Computed values

r2SCAN-D4//ωB97X-D3(BJ) predicts that gas-phase negative ion formation via e⁻ + CFClBrI → CClBrI⁻ + F (remark: not checked against measurements) has a thermochemical onset at 0 K of 2.04 eV.

ωB97M-V//ωB97X-D3(BJ) predicts that gas-phase negative ion formation via e⁻ + AsO2F → AsOF⁻ + O (remark: not checked against measurements) has a thermochemical onset at 0 K of 1.19 eV.